Al<sub>2</sub>CoCuMo<sub>2</sub>Pt<sub>2</sub> [P-4m2]
functional: r²SCAN
remark: doubtful: a missing or small moment may come from starting with too little spin, or none
volume: 14 Å³/atom

F<sub>2</sub>HTl [R-3m]
functional: LDA
computed band gap: 3.1 eV